First-principles data

(101)-oriented alpha-cristobalite SiO2 with 4.9 Q3 Si-OH surface sites per nm², band of the umbrella of CH3 bonded to O (2 modes per cell) at the reacting site after the step O-Hf(OMe)3* + H2S → O-Hf(OMe)2(SH)* + MeOH (earlier: Hf(OMe)4 monomer binds at O-H and loses OMe as MeOH), cell area 1.6 nm² | PBEsol (remark: not checked against measurements; the product may have lower forms; rough, from few k-points) | IR band intensity per simulation cell (sum over both field directions parallel to the surface): 1.7 km/mol